interfacial Mn replacing Cu in the CSL-matched θ-CuAl2/TiN (001)/(001) interface with Al-terminated θ-CuAl2, one solute per 0.72 nm² of interface, lattice-matched at 1:4 surface cells with a 0° twist, mismatch strain of 0.3% and 0.3% taken up by TiN by r2SCAN (remark: not checked against measurements; an idealized interface, with no sites tried inside the TiN) -> free-surface segregation energy E_seg^FS (solute on the TiN fracture surface, referenced to a substitutional site in bulk CuAl2, negative if bound) 2.71 eV
Si in place of Al at the coincident-lattice interface between the Al-terminated (001) face of θ-CuAl2 and the Ta-terminated (0001) face of WC-type TaN, one solute per 1.08 nm² of interface, lattice-matched at 3:15 surface cells with a 15° twist, mismatch strain of 0.1% and -3.7% taken up by TaN by r2SCAN (remark: not checked against measurements; an idealized interface, with no sites tried inside the TaN; may depend strongly on the coverage; the host has moments that may be an artifact; the conductor would break within itself first; the fracture surfaces are metastable) -> free-surface segregation energy E_seg^FS (solute on the TaN fracture surface, referenced to a substitutional site in bulk CuAl2, negative if bound) -1.10 eV